Computed values

NiCo3Ge6Te6 in R-3, (10-11) surface, slab: large | the study of adsorption in BEEF-vdW (on RPBE's structures) | standard deviation of the hydrogen adsorption energy over the BEEF-vdW ensemble: 0.08 eV | standard deviation of the oxygen adsorption energy over the BEEF-vdW ensemble: 0.31 eV | spread of the difference between the H* and O* binding energies across the BEEF-vdW ensemble: 0.29 eV